| compound | case | theory | ionisation energy [eV] |
|---|---|---|---|
| Sb4SeTe5 | two-dimensional crystal | GGA-PBEsol | 4.90 |